{"compound": "Nb2Ta4HfC7", "space_group": "No. 12", "system": "Va_C^{0} (next to 2 Nb and 4 Ta), 28-atom cell", "method": "r2SCAN-L", "density of states N(E) averaged over approximately EF ± 0.4 eV [states/eV per atom]": 0.340}
{"compound": "CaY4Pt5", "system": "(101) film, about 10 Å thick ({510} on the underlying cubic axes), with Ni for the outermost Pt", "method": "DFT-HSE06", "WF [eV]": 3.49}
{"compound": "AgLiTl2I2Cl2", "space_group": "No. 25", "method": "DFT-PBEsol", "mean atomic volume [A^3/atom]": 30.2}
{"compound": "Ag3CaSrBaO6", "space_group": "No. 8", "method": "r2SCAN-L", "density of states N(E) averaged over approximately EF ± 0.4 eV [states/eV per atom]": 0.177}